In experiments on Ca3Al2As4 (C2/c), the density is 3.71 g/cm³ (X-ray density, X-ray diffraction). We ran r²SCAN on Ca₃Al₂As₄ (calcium aluminum arsenide) (space group No. 15) and found that its mass density is 3.61 g/cm3, its decomposition energy (negative if stable) is -23 meV atom⁻¹ and its cohesive energy (E_coh) is 3.92 eV per atom.